{"compound": "Ni₂P₂S₃Se₃", "space_group": "R3, rhombohedral", "method": "r²SCAN", "largest spin moment on one atom [μB]": 1.369}
{"compound": "Li8CrO6", "space_group": "R-3", "method": "PBE+U", "largest spin moment on one atom [μB]": 2.033}
{"compound": "WMoZn12", "space_group": "R-3m", "system": "-1.5% biaxial strain in the (0001) plane", "method": "GGA-PBEsol", "largest spin moment on one atom [μB]": 0.000}
{"compound": "Eu₃Ga₃Sn₄", "space_group": "I4̄3d, cubic", "method": "PBE+U", "largest spin moment on one atom [μB]": 6.740}